HgNb2Te4 (space group P3m1, #156) by r2SCAN+rVV10 (remark: with spin-orbit coupling) → energy above competing phases 51 meV/atom
Ba2BiNbO6 (space group C2/m, #12) by r2SCAN+rVV10 (remark: with spin-orbit coupling) → energy above competing phases 32 meV/atom
La3Y2Bi3 (space group P63/mcm, #193) by r2SCAN+rVV10 (remark: with spin-orbit coupling) → energy above competing phases 54 meV/atom
α-SnO (space group P4/nmm, #129) by r2SCAN+rVV10 (remark: with spin-orbit coupling) → energy above competing phases 45 meV/atom
Ho2Hg (space group I4/mmm) by rev-vdW-DF2 (remark: with spin-orbit coupling) → energy above competing phases 74 meV/atom
Rb2Te3O7 (space group P-1, #2) by r2SCAN → energy above competing phases 36 meV/atom
BaBi2Nb2O9 (space group I4/mmm, #139) by HSE06 (remark: with spin-orbit coupling) → energy above competing phases 43 meV/atom
Cu2HgSiTe2Se2 (space group Fmm2) by r2SCAN (remark: with spin-orbit coupling) → energy above competing phases 43 meV/atom
TiGeSi (space group Cmcm) by r2SCAN → energy above competing phases 81 meV/atom, cohesive energy 4.85 eV/atom, states at Fermi level 0.28 per eV per atom
RhIrIn2 (space group Fm-3m, #225) by r2SCAN (remark: with spin-orbit coupling) → energy above competing phases 52 meV/atom
Ba3IrAu (space group R3) by optB86b-vdW (remark: with spin-orbit coupling) → energy above competing phases 55 meV/atom
RbAuS3 (space group C2/c, #15) by r2SCAN+rVV10 (remark: with spin-orbit coupling) → energy above competing phases 46 meV/atom
Bi5Ru2O12 (space group C2/m, #12) by r2SCAN (remark: with spin-orbit coupling) → energy above competing phases 34 meV/atom
YCuTe2 (space group P3m1, #156) by r2SCAN+rVV10 (remark: with spin-orbit coupling) → energy above competing phases 31 meV/atom
Bi3InTa4O16 (space group P1, #1) by r2SCAN (remark: with spin-orbit coupling) → energy above competing phases 35 meV/atom
RbAu3Sn4 (space group P4/mmm) by r2SCAN (remark: with spin-orbit coupling) → energy above competing phases 51 meV/atom